Calculated properties

compound, case, method, remark, Cl 2p3/2 core-level shift (CLS) from the line of Cl bound to Al in gas-phase AlCl3 [eV], ΔBE_initial(Cl 2p3/2) vs. Cl bonded to Al in AlCl3(g) [eV], "Cl 2p3/2 BE shift due to final-state effects, referenced to Cl bound to Al in AlCl3 vapor [eV]"
amorphous HfO2 with 6.7 OH per nm², "Cl atom (in AlCl2; bonded to Al; accepting 2 H bonds from O) of the adsorbed product of the step O-H* + AlCl3 → O-AlCl2* + HCl, coverage 0.84 per nm²", r²SCAN ΔSCF on r²SCAN+rVV10 geometries, "not checked against measurements; one small patch, and a learned potential made the glass; the product may have lower forms", -2.81, -1.62, -1.19